Calculated properties

At the r2SCAN+rVV10 level, MnAuInTe3 [Cmcm] shows a Mn magnetic moment of 4.06 μ_B.